{"compound": "a-SiO2 surface at a coverage of 4.1 OH/nm²", "system": "band of the O-H stretch of weakly hydrogen-bonded OH bonded to Si (one mode per cell) at the reacting site before the step O-H* + O-MoCl4* → (O)2MoCl3* + HCl (earlier: MoCl5 binds at O-H and loses Cl as HCl), 1.5 nm² cell", "method": "r²SCAN+rVV10", "remark": "such values missed their lab check in r2SCAN+rVV10; one small patch, and a learned potential made the glass; rough for a hydrogen-bonded group", "anharmonic frequency (Morse estimate) [1/cm]": 3547}